Calculated properties

1. KSc2F7 (Cmmm): r2SCAN theoretical density 3.12 g/cc, energy above the lowest-energy combination of other phases -25 meV atom⁻¹, E_coh per atom 5.57 eV per atom
2. monoclinic Rb3Fe2O3(PO4) (Cm, monoclinic): PBE magnetization M 0.00 μ_B/atom